DFT results

| Formula | Space group | Theory | Shear modulus [GPa] | Young's modulus [GPa] |
|---|---|---|---|---|
| UAl$_{2}$Ge | P4/mmm | DFT (r2SCAN) | 66 | 159 |
| BiPdTe | P213 | r2SCAN+rVV10 | 32 | 84 |